Ni3Si (space group Pm-3m), As substituting for Ni, 1 in 24; GGA-PBEsol; DOS within ~0.4 eV of E_F 0.579 states/eV per atom
Heusler NbNi2Sn, neutral nickel monovacancy (VNi), 32-atom cell; HISS; DOS within ~0.4 eV of E_F 0.340 states/eV per atom
Sc3IrGa5 (space group P31m); r²SCAN; DOS within ~0.4 eV of E_F 0.325 states/eV per atom
TiMoSe3Te (space group P3m1), phosphorus incorporated on the selenium sublattice (PSe) (site 2 of 3), 1 in 12; HSE; DOS within ~0.4 eV of E_F 0.270 states/eV per atom
K2Mo3As3 (space group P-6m2), germanium incorporated on the arsenic sublattice (GeAs) (site 1 of 2), 1 in 12; OFR2; DOS within ~0.4 eV of E_F 0.539 states/eV per atom
Ta2W2MoSi10 (space group Fmm2); HISS; DOS within ~0.4 eV of E_F 0.166 states/eV per atom
Hf4AlC2Te (space group P-6m2), neutral hafnium-on-aluminum antisite (HfAl), 32-atom cell; revTPSS; DOS within ~0.4 eV of E_F 0.396 states/eV per atom
CrMnFeGa (space group F-43m), tungsten incorporated on the manganese sublattice (WMn), 1 in 8; GGA-PBEsol; DOS within ~0.4 eV of E_F 1.031 states/eV per atom
PtPd4Bi (space group C2/m), tin incorporated on the bismuth sublattice (SnBi), 1 in 6; r²SCAN; DOS within ~0.4 eV of E_F 0.736 states/eV per atom
Ti4C2AsSe (space group P-6m2), neutral titanium monovacancy (VTi) (site 2 of 2), 32-atom cell; LAK; DOS within ~0.4 eV of E_F 0.467 states/eV per atom
CaPdSn (space group P31m), copper incorporated on the palladium sublattice (CuPd) (next to 6 Ca and 3 Sn), 1 in 9; SOGGA; DOS within ~0.4 eV of E_F 0.514 states/eV per atom
Ir2CuZn5 (space group I4/mmm); r²SCAN+D3(BJ)-ATM+SOC (remark: doubtful); DOS within ~0.4 eV of E_F 0.329 states/eV per atom
Sc2SiTe (space group R-3m); r²SCAN; DOS within ~0.4 eV of E_F 0.187 states/eV per atom
WRh3 (space group P63/mmc); optPBE-vdW; DOS within ~0.4 eV of E_F 0.725 states/eV per atom
Sr3ScIn12 (space group P4/mmm); WC; DOS within ~0.4 eV of E_F 0.527 states/eV per atom
NiAu2Zn (space group P4/mmm), neutral nitrogen interstitial defect (N_i), 32-atom cell; mBEEF; DOS within ~0.4 eV of E_F 0.409 states/eV per atom
Ti3GaO (space group Cmcm); r²SCAN; DOS within ~0.4 eV of E_F 0.624 states/eV per atom
MgLa2Y (space group C2/m), neutral Mg-on-Y antisite, 32-atom cell; GGA-PBEsol; DOS within ~0.4 eV of E_F 1.196 states/eV per atom
YAg6Al4 (space group P-6m2), cadmium incorporated on the silver sublattice (CdAg) (11-fold site), 1 in 18; GGA-PBEsol; DOS within ~0.4 eV of E_F 0.303 states/eV per atom
HfZrCoSi2 (space group C2/m), neutral cobalt-on-hafnium antisite (CoHf), 30-atom cell; HSE (remark: doubtful: the cells may be in different spin or electronic states, so their differences needn't come from the stated change); DOS within ~0.4 eV of E_F 0.306 states/eV per atom
Ca2AgZn4Ge3 (space group P-4m2), neutral zinc-on-calcium antisite (ZnCa), 30-atom cell; GGA-PBEsol; DOS within ~0.4 eV of E_F 0.257 states/eV per atom
MoPd9Ag2 (space group P4/mmm); r²SCAN; DOS within ~0.4 eV of E_F 0.915 states/eV per atom
Sn2Si7C (space group R3m), neutral C-on-Si antisite (site 5 of 7), 40-atom cell; r²SCAN; DOS within ~0.4 eV of E_F 0.097 states/eV per atom
YAg7Al5 (space group C2), neutral Ag-on-Al antisite (site 3 of 3), 26-atom cell; GGA-PBEsol; DOS within ~0.4 eV of E_F 0.328 states/eV per atom